First-principles data

HfZrO$_{4}$ (space group Pc), H$_{i}$–O$_{i}$ pair, ordered mixed crystal by hybrid DFT (HSE06) → transition level above valence band (+1/-1) 1.97 eV, transition level below conduction band (+1/-1) 3.61 eV, transition level above valence band (-1/-3) 4.20 eV, transition level below conduction band (-1/-3) 1.38 eV
hafnon (HfSiO$_{4}$), F$_{O}$–La$_{Hf}$ pair by DFT (r2SCAN) → metastable transition level above valence band (0/-1) 5.59 eV